First-principles data

titanium on the Sc sublattice at the Σ5 (310)[001] symmetric tilt grain boundary in L1₂-ordered Al3Sc, solute coverage of 0.95 nm⁻² / PBEsol + Landauer transport (remark: the same calculation in r2SCAN missed its lab check on pure metals' clean boundaries; may not be converged) / specific resistance added to the clean boundary's -0.040 fΩ m² / specific resistance 1.72 fΩ m² / mean electron reflection probability 50.0 % / Landauer conductance per area 0.2905 ×10¹⁵ S/m²
Sn at the Σ7 (21-30) symmetric tilt boundary about [0001] in hcp Ru, substituted for Ru, areal solute concentration 3.28 atoms/nm² / LAK + Landauer transport (remark: the same calculation in r2SCAN missed its lab check on pure metals' clean boundaries; may not be converged) / specific resistance added to the clean boundary's 0.334 fΩ m² / specific resistance 0.912 fΩ m² / mean electron reflection probability 57.2 % / Landauer conductance per area 0.6271 ×10¹⁵ S/m²
P-doped Σ3 (112)[1-10] symmetric tilt grain boundary of fcc Ir, interstitial solute, N/A = 1.38 nm⁻² / LAK + Landauer transport (remark: the same calculation in r2SCAN missed its lab check on pure metals' clean boundaries; may not be converged) / specific resistance added to the clean boundary's -0.064 fΩ m² / specific resistance 0.539 fΩ m² / mean electron reflection probability 51.4 % / Landauer conductance per area 0.9533 ×10¹⁵ S/m²
Co-doped Σ5 (210)[001] symmetric tilt grain boundary in fcc Cu, substituted for Cu, areal solute concentration 3.5 atoms/nm² / PBEsol + Landauer transport (remark: the same calculation in r2SCAN missed its lab check on pure metals' clean boundaries; the solute hardly binds there; the solute's site lies off the boundary plane; the functionals differ widely on the added resistance; what a magnetic solute adds depends strongly on the functional) / specific resistance added to the clean boundary's 0.238 fΩ m² / specific resistance 0.378 fΩ m² / mean electron reflection probability 30.5 % / Landauer conductance per area 0.8066 ×10¹⁵ S/m²